gas-phase reaction SnH2Et2 → SnH2Et + Et by a collision-limit estimate on CCSD(T)//PBE0-D3(BJ) (remark: not checked against measurements) => log10 of an upper bound on the high-pressure rate constant in s⁻¹ at 200 °C -10.1, log10 of an upper bound on the high-pressure rate constant in s⁻¹ at 300 °C -4.9, log10 of an upper bound on the high-pressure rate constant in s⁻¹ at 400 °C -1.2
dissociation of Si₂H₆* into SiH₃SiH₂* and H* on Si-terminated hexagonal MoSi₂(10-11) by harmonic transition-state theory on r2SCAN+rVV10//rev-vdW-DF2 (remark: the same calculation in rev-vdW-DF2 missed its lab check on barriers; a bond is so stretched that an adsorbate may be little more than its pieces; the saddle is mainly another motion than the bond's breaking) => log10 of the reverse rate coefficient in s⁻¹ per surface site at 300 °C, for unit coverages of the reacting species -0.3
the gas-phase dissociative electron attachment e⁻ + MoF5(NH2) → MoF4(NH2) + F⁻ by r2SCAN-D4//ωB97X-D3(BJ) (remark: not checked against measurements) => thermochemical threshold at 0 K 0.34 eV
Ru₂Al₃ [I4/mmm], chlorine displaced off-center from the ruthenium lattice site by PBEsol (remark: not checked against measurements) => defect formation energy relative to the lowest-energy Cl site at the Ru-rich limit where a native defect becomes spontaneous 3.49 eV, defect formation energy relative to the lowest-energy Cl site at the Al-rich limit where a native defect becomes spontaneous 0.00 eV, relative formation energy of Cl (most stable site = 0) at chemical potentials midway between the two limits 1.67 eV